PET-MAD-S 1.6 (machine-learned potential) predicts that a neutral Zr-on-Ir antisite in Zr4IrGa in P4/mcc (24-atom cell, from the pure elements) has a formation energy E$_{f}$ of 3.08 eV.

r²SCAN+SOC gives the neutral Al self-interstitial (Al$_\text{i}$) in Al1 In1 La1 in P31m (27-atom simulation cell, with respect to the elemental phases) (remark: doubtful: it includes the strain energy of another functional's geometry) a formation energy E$_{f}$ of -0.98 eV.